Simulation summary

Co3Rb6Cl14 (P1) by r2SCAN+U+rVV10 shifted to the HSE06 gap => static refractive index n(0) 1.75, high-frequency relative permittivity 3.05, n(589 nm) 1.89, optical birefringence (λ → ∞) 0.048, birefringence at a wavelength of 589 nm 0.099, absorption threshold for vertical transitions at α = 1 μm⁻¹ 1.59 eV